First-principles data

CH2C(CH)OH on Ru(0001) / rev-vdW-DF2 / net Bader charge on the adsorbate: -0.53 e / work function change on adsorption (one adsorbate per 1.02 nm²): -0.54 eV / highest harmonic wavenumber of the adsorbate: 3598 cm-1